First-principles data

Q: What does PBEsol ΔSCF on r²SCAN+rVV10 geometries give for an F atom (in C5HF6O2; bonded to C; one of 6 alike) of reacted hexafluoroacetylacetone (enol) (split into C5HF6O2 (on Hf) and H (on O)) on hydroxylated monoclinic HfO2(-111) surface (2.3 terminal OH/nm², 2.3 bridging OH/nm²) (coverage = 0.76/nm2) (remark: not checked against measurements; other products may be lower)?
A: The core-level F 1s binding-energy shift relative to F bonded to C in gaseous Hhfac, a mean over 6 such atoms is -1.03 eV.

Task: estimate the optB86b-vdW on r²SCAN geometries result for Be diffusion by exchange with a vacancy in RuSi [Pm-3m] (substituting for Si, as a complex with a vacant Si site) (remark: the same calculation in r2SCAN missed its lab check; may not be converged with the cell's size).
Answer: activation energy of diffusion at a fixed vacancy concentration 2.11 eV